Computed values

When TaCo₃(0001) surface in R-3m is calculated with DFT-r2SCAN, the work function φ is 4.97 eV.
We ran r²SCAN+rVV10 on Rh₇Ir₂(10-10) surface in P-31m and found that its work function φ is 4.82 eV.
We ran DFT-r2SCAN on the (101) surface of Sc3Hf2N4 in C2/m and found that its work function φ is 2.89 eV.
We ran DFT-r2SCAN on Zr₂PtSi₂(112) surface in Immm and found that its work function φ is 4.27 eV.
We ran DFT-r2SCAN on CuAu-I-type MnPt(110) surface and found that its work function φ is 4.48 eV.
We ran DFT-r2SCAN on the (111) surface of Fe3Si in P4/mmm and found that its work function φ is 3.96 eV.
We ran DFT-PBEsol on the (100) surface of AuTl8 in I4/mmm and found that its work function φ is 3.68 eV.
We ran DFT-r2SCAN on HfAg₃(001) surface in Pmmn and found that its work function φ is 4.19 eV.
We ran DFT-r2SCAN on LaMg₂Ni₉(11-20) surface in R-3m and found that its work function φ is 3.76 eV.
When Er₆BeS₅(11-1) surface in C2/m is calculated with DFT-r2SCAN, the work function φ is 2.28 eV.
When Zr₄Cu₃(100) surface in I4/mmm is calculated with DFT-r2SCAN, the work function φ is 3.93 eV.
We ran DFT-r2SCAN on the (115) surface of MnFe4 in Fmmm and found that its work function φ is 4.65 eV.